When an interstitial Ge atom in 3C-silicon carbide in F4̄3m, #216 (at the energy minimum of the migration path) is calculated with HSE (remark: not checked against measurements), the relaxation volume (charge +4, Fermi level at the valence band top) is 12.2 Å³ and the relaxation volume (charge +4, Fermi level at the conduction band bottom) is 10.6 Å³.
We ran r2SCAN-D4//ωB97X-D3(BJ) on the gas-phase dissociative ionization e⁻ + SbOBr → SbBr⁺ + O + 2 e⁻ (remark: not checked against measurements) and found that its thermochemical threshold energy at 0 K is 12.78 eV.
When Sr-site Y in cubic perovskite strontium titanate is calculated with HSE, the distance from the Y atom to its nearest neighbour, O (charge +1) is 2.30 Å and the displacement of the Y atom from the lattice site (charge +1) is 0.27 Å.
When a gain peak (mostly the rock of CH3 bonded to N) in the infrared difference spectrum (after less before, reacting groups only, field normal to the surface, 20 cm-1 line width) of the step N-H* + Hf(NMe2)4 → N-Hf(NMe2)3* + HNMe2 on β-Si₃N₄(0001) (NH₂: 6.0 nm⁻², NH: 6.0 nm⁻²) (simulation cell of 1.5 nm²) is calculated with r2SCAN+rVV10 (remark: such values missed their lab check in r2SCAN+rVV10; the product may have lower forms), the harmonic wavenumber is 1267 cm-1.
We ran r2SCAN+rVV10 on the reaction Si-H + H2O → Si-OH + H2 of one molecule with one Si-H bond in hydrogenated silicon-rich silicon nitride (SRN, a-SiN:H, H atomic fraction 13%) represented by Si₅₂N₅₆H₁₆ (at one 1.49 Å bond picked as typical, with the attacked Si bonded to 1 H, 1 N and 2 Si, and the leaving H to 1 Si, at the transition state) (remark: the glass is a bond-switching model) and found that its imaginary wavenumber with the rest of the glass held still is 1299 cm-1, its distance from the attacked Si to the leaving H is 1.61 Å, its distance from the attacked Si to the molecule's O is 1.85 Å, its distance from the molecule's O to the transferred H is 1.18 Å and its distance from the leaving H to the transferred H is 1.11 Å.
When an F atom (bonded to Si of the surface) of reacted CF2 (split into CF (on Co and Si) and F (on Si)) on bare CoSi2(111), ending in a Si-Co-Si trilayer (coverage 0.91 per nm²) is calculated with r2SCAN+rVV10 (remark: other products may be lower), the bond length F-Si (to the surface) is 1.59 Å and the height above the adsorbate-free surface's top heavy atom is 2.2 Å.
When the reaction Si (adatom) + Ga (top layer) → Si (top layer) + Ga (adatom) (an adatom's exchange into the top layer) on clean GaAs(110) (1.35 nm² cell) is calculated with rev-vdW-DF2//r2SCAN+rVV10 (remark: not checked against measurements), the activation barrier is 0.55 eV and the reverse barrier is 1.47 eV.
When polar orthorhombic (Pca21) Hf0.5Zr0.5O2 with La on 12.5% of the cation sites and W on 6.25% of the cation sites (stress-free, one quasi-random Hf13Zr13La4W2O64 cell, single domain, axis 1 the long one and 3 along the polarization as counted from fluorite) is calculated with r2SCAN+rVV10, the clamped-ion piezoelectric constant e33 is 0.58 C/m², the internal-strain part of the piezoelectric constant e33 is -2.54 C/m² and the clamped-ion elastic constant C33 is 418 GPa.
When tetragonal (P42/nmc) Hf0.5Zr0.5O2 with Er on 6.25% of the cation sites and compensating vacancies on 1.56% of the O sites (clamped to the polar phase's (001) plane at -2% biaxial strain, in its own lowest orientation, one quasi-random Hf15Zr15Er2O63 cell) is calculated with GGA-PBEsol (remark: not checked against measurements), the shortest edge of the pseudocubic cell is 4.948 Å, the middle edge of the pseudocubic cell is 5.117 Å and the longest edge of the pseudocubic cell is 5.147 Å.
We ran ωB97X-D3(BJ) on the reactant complex of the gas-phase protolysis MoH2Cp2 + HCl → MoH2CpCl + CpH (singlet) and found that its H-C distance (bond that the reaction forms) is 2.73 Å and its H-C Mayer bond order (bond that the reaction forms) is 0.00.
We ran a collision-limit estimate on PBE0-D3(BJ) with Lindemann falloff on the gas-phase reaction Ru(cymene)(chd) → Ru(cymene) + chd (chd: 1,3-cyclohexadiene, cymene: p-cymene) (remark: not checked against measurements; the products need a change of spin) and found that its log10 of an upper bound on the rate constant in s⁻¹ (300 °C, in 100 Pa of N2) is -10.7.
We ran HSE on wurtzite Al0.75Sc0.25N with P on 2.08% of the anion sites (stress-free, one quasi-random Al36Sc12PN47 cell, single domain) (remark: not checked against measurements) and found that its elastic constant C11 is 327 GPa, its elastic constant C12 is 148 GPa, its elastic constant C13 is 125 GPa, its elastic constant C33 is 248 GPa and its elastic constant C44 is 105 GPa.
We ran DD-PBE0 on HSE06 geometries on an interstitial Ni atom in monoclinic hafnium oxide in P2₁/c, #14 (charge +1, spin 1/2, about Ci symmetry, nucleus: Hf with 7 O at 2.03 to 2.28 Å, 4.72 Å from the atom with the most spin, mean of 2 alike) and found that its net spin on the atom (in its Voronoi cell) is -0.001 electrons.
We ran HSE06 on r2SCAN+rVV10 geometries on polar orthorhombic (Pca21) ZrO2 with Y on 12.5% of the cation sites and Nb on 12.5% of the cation sites (stress-free, one quasi-random Zr24Y4Nb4O64 cell, uniform polarization reversal through the tetragonal structure) and found that its calculated band gap (at the transition state) is 4.75 eV.
We ran r2SCAN-D4//ωB97X-D3(BJ) on gaseous PdBr (name: palladium monobromide) (remark: not checked against measurements) and found that its vertical electron affinity is 2.11 eV, its adiabatic electron affinity is 2.11 eV and its anion vertical detachment energy is 2.14 eV.
When an H atom (neighbours Zn at 1.67 Å (which has 3 O), In at 2.32 Å (5 O); nearest O at 2.72 and 2.74 Å) at an O vacancy holding one H (charge 0; as H on metal; the missing O was bonded to 1 In, 2 Ga and 1 Zn; nearest metals Ga at 1.7 Å, Ga at 1.9 Å, Zn at 1.9 Å, In at 2.6 Å and Ga at 3.2 Å) in In-Ga-Zn oxide (amorphous, 1:3:6 metal atomic ratio) is calculated with LAK on r2SCAN geometries (remark: not checked against measurements; a learned potential made the glass; this form is never the stable one in HSE06), the isotropic ¹H hyperfine coupling is 220 MHz, the principal ¹H hyperfine value (smallest in size) is 215 MHz, the principal ¹H hyperfine value (middle in size) is 218 MHz and the principal ¹H hyperfine value (largest in size) is 228 MHz.
We ran rev-vdW-DF2 on CH₃N(CH₃)CH₂CN(CH₃)CH₃(a) → CH₃N(CH₃)CH₂C(a) + N(CH₃)₂(a), NiAl(110), Al/Ni termination (remark: this method missed its lab check) and found that its activation barrier from the adsorbed reactant is 0.62 eV.
When Si-site N in zinc-blende SiGe (alloy with ordered site occupancy, spin-only moment 0 μ_B at charge state +1, 1 μ_B at charge state 0) is calculated with HISS (remark: such values missed their lab check), the relaxation energy (charge +1, from the geometry of charge 0) is 0.04 eV, the Huang Rhys factor (charge +1, from the geometry of charge 0) is 1.5, the effective phonon energy (charge +1, along the +1/0 configuration coordinate) is 28 meV, the relaxation energy (charge 0, from the geometry of charge +1) is 0.04 eV, the Huang Rhys factor (charge 0, from the geometry of charge +1) is 1.5 and the effective phonon energy (charge 0, along the +1/0 configuration coordinate) is 28 meV.
We ran transition-state theory on ωB97M-V//r2SCAN+rVV10 on the reaction C2H5* + H2 → C2H6 + H* at a full inhibitor layer of iodoethane (bound by EtI + H* → C2H5* + HI; 4.5 per nm²) on amorphous Al₂O₃ film surface with an areal OH density of 7.2/nm² (at a gas pressure of 10 Pa, in a 1.11 nm² simulation cell) (remark: r2SCAN+rVV10 missed its lab check on layers' densities and losses; one patch of a glass that a learned potential made; the slab has a lower form; with estimated vibrations) and found that its log10 of the rate constant of the reaction from the adsorbed state in s⁻¹ (250 °C) is -27.9.
When an O atom (bonded to 4 Zn; 3.42 Å from the defect) at an O vacancy (charge 0; the missing O was bonded to 1 In and 3 Zn; nearest metals Zn at 1.7 Å, Zn at 1.8 Å, Zn at 2.1 Å, In at 2.2 Å and Zn at 2.9 Å) in amorphous In-Zn-O with In:Zn = 1:5 is calculated with r²SCAN (remark: such values missed their lab check; a learned potential made the glass; it may ionize in a larger cell; the sign means little, as η is near 1), the quadrupole coupling C_Q of ¹⁷O is 2.78 MHz and the field-gradient asymmetry η is 0.98.
When (001)-oriented polar orthorhombic ZrO₂ (space group Pca2_1) between short-circuited tantalum-terminated TaN(111) electrodes (tFE = 8 cation layers, B1-TaN strained to the FE lattice, abrupt monodomain model, P vs. cubic fluorite) is calculated with TASK on r2SCAN+rVV10 geometries (remark: the same calculation in r2SCAN+rVV10 missed its lab check; an electrode reconstructed; includes any change in the interface's bonding), the change in the electron barrier on polarization switching (pointing away from the electrode minus toward it) is -0.66 eV.
We ran r2SCAN+rVV10 on Ge-site Cr in orthorhombic germanium selenide (remark: this charge state isn't settled) and found that its distance from the Cr atom to its nearest neighbour, Se (charge +1) is 2.51 Å, its displacement of the Cr atom from the lattice site (charge +1) is 0.79 Å, its distance from the Cr atom to its nearest neighbour, Se (charge 0) is 2.55 Å, its displacement of the Cr atom from the lattice site (charge 0) is 0.75 Å, its distance from the Cr atom to its nearest neighbour, Se (charge -1) is 2.63 Å and its displacement of the Cr atom from the lattice site (charge -1) is 0.88 Å.
We ran ωB97X-D3(BJ) on gaseous SiHI⁻ (doublet, anion of: iodosilylene) and found that its Hirshfeld charge on the Si atom is -0.41 e, its Hirshfeld charge on the H atom is -0.16 e, its Hirshfeld charge on the I atom is -0.42 e, its Hirshfeld spin population on the Si atom is 0.87, its Hirshfeld spin population on the H atom is 0.04 and its Hirshfeld spin population on the I atom is 0.09.
We ran PBE0-D3(BJ) on the gas-phase reaction GaEt3(NH3) → GaEt3 + NH3 (remark: this method missed its lab check) and found that its bond dissociation enthalpy at 298 K is 66.5 kJ/mol and its reaction entropy at 298 K and 1 bar is 134 J/(mol K).
We ran B2GP-PLYP-D3(BJ)//ωB97X-D3(BJ) on the gas-phase dissociative electron attachment e⁻ + BMe2I → BMe2 + I⁻ (remark: not checked against measurements) and found that its thermochemical threshold energy at 0 K is 0.74 eV.
When the reaction Si-C + NH3 → Si-NH2 + H-C of one molecule with one Si-C bond in SiOCN glass (H atomic fraction 11%, model stoichiometry Si₄₀O₄₀N₁₈C₁₀H₁₄) (scission of a representative 1.84 Å bond, with 1 O and 3 C around the attacked silicon and 2 H and 2 Si around the leaving carbon, whose other bonds lie 105°, 109° and 114° from it) is calculated with PBE0-D3(BJ) on r2SCAN+rVV10 geometries (remark: barely checked against measurements; the glass is a bond-switching model; other bonds change too; probably about 0.2 eV too low, to judge by coupled cluster on molecules; includes the molecule's move from another atom, where it may react more easily), the activation barrier (from the molecule's lowest state beside the bond) is 3.17 eV.
We ran optB88-vdW//rev-vdW-DF2 on the reaction NH3* + Cl* → NH2* + HCl* on Al-terminated RuAl(100) (remark: not checked against measurements) and found that its reaction energy (each species adsorbed separately) is 1.47 eV.
We ran rev-vdW-DF2 on the reaction CHOH* → HCO* + H* on Ni/Si-terminated NiSi(010) (axes b < a < c) (remark: this method missed its lab check) and found that its activation barrier from the adsorbed reactant is 0.57 eV.
When a Si dangling bond (backed by three Si) near the interface of SiO2 on Si0.75Ge0.25(001) strained to Si (0.8 Å into the Si0.75Ge0.25 from interface 2) is calculated with HSE (remark: one site in one model; shallow levels aren't counted), the stable charge with the Fermi level at the VBM of Si0.75Ge0.25 is 0.00 e and the stable charge with the Fermi level at the CBM of Si0.75Ge0.25 is -1 e.
When the gas-phase dissociative ionization e⁻ + SnMe3(SiH3) → SnMe3⁺ + SiH3 + 2 e⁻ is calculated with ωB97M-V//ωB97X-D3(BJ) (remark: not checked against measurements), the thermochemical threshold energy at 0 K is 9.19 eV.
When AlHMe2 adsorbed on bare anatase TiO2(101) (intact molecule, surface coverage 0.86 nm^-2) is calculated with HSE06-D3//r2SCAN+rVV10 (remark: not checked against measurements; counts from the monomer, though the vapour can be largely dimers), the adsorption energy (negative if bound) is -2.18 eV.
We ran r2SCAN-D4/SMD//B3LYP-D4 on the aqueous cleavage of the B-N bond of B(OH)2-NHBH2 (a cluster model of boron nitride) by HF2⁻ (3 additional explicit H₂O, etchant at 1 mol L⁻¹, associative reaction path) (remark: this method missed its lab check) and found that its Gibbs energy of the reactant complex relative to the separated reactants (25 °C) is 8.4 kJ/mol, its Gibbs energy of the first transition state relative to the separated reactants (B-F forms, 25 °C) is 46.4 kJ/mol, its Gibbs energy of the first intermediate relative to the separated reactants (adduct, 25 °C) is 21.1 kJ/mol, its Gibbs energy of the second transition state relative to the separated reactants (H transfer, 25 °C) is 56.4 kJ/mol, its Gibbs energy of the second intermediate relative to the separated reactants (adduct, 25 °C) is 53.0 kJ/mol and its Gibbs energy of the product complex relative to the separated reactants (25 °C) is -31.2 kJ/mol.